Calculated properties

| Compound | Case | Functional | Remark | Energy relative to 0.75 perovskite CaTiO3 + 0.25 perovskite CaSnO3 [meV per formula unit] |
|---|---|---|---|---|
| Sn-doped CaTiO3 perovskite (2 Sn replacing Ti per 8 f.u.) | one quasi-random cell, stress-free | PBEsol | not checked against measurements | 34.2 |